## bare TiN(100), reaction C6H13S* + H2 → HexSH + H* at a full inhibitor layer of hexanethiol (bound by HexSH → C6H13S* + ½ H2; 5.6 per nm²), 1.78 nm² cell
r2SCAN+rVV10 results
remark: this method missed its lab check on layers' densities and losses
reaction energy from the separated reactants to the adsorbed products: 1.12 eV
energy of the separated products relative to the separated reactants: 2.38 eV
gaseous product desorption energy: 1.27 eV

## amorphous HfO2 with 6.7 OH per nm², reaction [C4H9S]* + GaMe3 → Me* + [C4H9S]GaMe2 (GaMe3 = trimethylgallium) at a full inhibitor layer of butanethiol (bound by BuSH + OH* → C4H9S* + H2O; 3.3 per nm²), less one molecule per cell,, 1.19 nm² cell
optB88-vdW//r2SCAN+rVV10 results
remark: not checked against measurements; one patch of a glass that a learned potential made
energy of the separated products relative to the separated reactants: 1.87 eV